Calculated properties

At the r2SCAN+U level, lithium molybdate(IV) (space group No. 12) shows an electron effective mass of 1.60 m_e.
At the r2SCAN meta-GGA level, Na₂Zn₃F₈ (space group No. 12) shows an electron effective mass of 0.56 m_e.
At the r2SCAN meta-GGA level, Ba₃Sc₂PuO₉ (space group No. 164) shows an electron effective mass of 18.00 m_e.
According to r2SCAN meta-GGA, PtAuF₆ (space group No. 2) has an electron effective mass of 13.00 m_e.